Simulation summary

| compound | space group | system | theory | result |
|---|---|---|---|---|
| Cu2AlBSe4 | I-4 | - | r2SCAN meta-GGA | dE_g/dT due to thermal expansion at 300 K -0.19 meV/K; zero-point lattice expansion (ZPLE) contribution to the band gap ZPR -41 meV; thermal expansion contribution to the band gap renormalization at 300 K (including zero-point expansion) -74 meV |
| zinc-blende CdS | F-43m | - | r2SCAN meta-GGA | specific heat capacity at constant volume cV (T = 298 K) 0.321 J/g·K |
| LaBiAl2O6 | Imm2 | 300 K | r2SCAN meta-GGA | frequency at 50% cumulative lattice thermal conductivity for 100 nm grains 174 cm⁻¹; frequency at 90% cumulative lattice thermal conductivity for 100 nm grains 465 cm⁻¹ |
| Ca3UO6 | P21/c | - | r2SCAN meta-GGA | ε∞ 3.87; ionic dielectric constant ε_ion 16.6; optical refractive index 1.97; Δn 0.035; sub-bandgap reflectance 0.106; electronic polarisability 16.5 Å³ per formula unit |